When orthorhombic Al3GeMn3Si2 [#42] is calculated with RPA@r2SCAN, the excess enthalpy over a mechanical mixture of I4mm MnAlSi and I4mm MnAlGe is 6.579 meV/atom.